Simulation summary

Within PW91, neutral interstitial Ga in trigonal ScInGaN3 in No. 156 (24-atom cell, from the pure elements) (remark: doubtful: it includes the strain energy of another functional's geometry) is found to have a defect formation energy of 5.09 eV.
Within PET-OMat-S (machine-learned potential), a neutral Pt vacancy in pyrite-type PtP2 in Pa-3 (24-atom cell, Pt-rich) is found to have a defect formation energy of 5.80 eV.
A neutral vacancy on the Ti sublattice in tetragonal SrTiO3 (40-atom cell, from the pure elements) was studied in DFT (PBEsol), where its defect formation energy equals 15.19 eV.
Within DFT-LDA, a neutral F interstitial in hexagonal BN in No. 187 (36-atom cell, N-rich) (remark: doubtful: it includes the strain energy of another functional's geometry) is found to have a defect formation energy of -0.26 eV.
A neutral vacancy on the Ir sublattice (site 1 of 2) in orthorhombic WIr3O8 in No. 71 (24-atom cell, from the pure elements) was studied in TPSS (remark: doubtful: it includes the strain energy of another functional's geometry), where its defect formation energy equals 1.53 eV.
A neutral As vacancy in β-BaZn2As2 in I4/mmm (25-atom cell, from the pure elements) was studied in r2SCAN meta-GGA (remark: doubtful: it includes the strain energy of another functional's geometry), where its defect formation energy equals 2.19 eV.
A neutral vacancy on the Cs sublattice in CsCl-type CsH (32-atom cell, Cs-rich) was studied in MACE-MPA-0 (machine-learned potential), where its defect formation energy equals 0.49 eV.
A neutral vacancy on the Sn sublattice (next to 2 S and 4 Se) in a sheet of SnSSe (27-atom cell, from the pure elements) was studied in DFT (PBE) (remark: doubtful: it includes the strain energy of another functional's geometry), where its defect formation energy equals 3.17 eV.
A neutral As vacancy in Al3PAsSb in P3m1 (24-atom cell, from the pure elements) was studied in MACE-MPA-0 (machine-learned potential), where its defect formation energy equals 3.28 eV.
A neutral vacancy on the N sublattice (next to 2 Ge and 1 Si) in rhombohedral ordered Ge1.5Si1.5N4 in No. 146 (28-atom cell, from the pure elements) was studied in DFT (PBE) (remark: doubtful: it includes the strain energy of another functional's geometry), where its defect formation energy equals 2.68 eV.
Within DFT-LDA, a neutral S interstitial in TiS2 in P-3m1 (27-atom cell, S-rich) (remark: doubtful: it includes the strain energy of another functional's geometry) is found to have a defect formation energy of 1.90 eV.
Within DFT-LDA, a neutral Sn-on-Ge antisite in SnGeO2 in P4/nmm (32-atom cell, from the pure elements) (remark: doubtful: it includes the strain energy of another functional's geometry) is found to have a defect formation energy of -0.47 eV.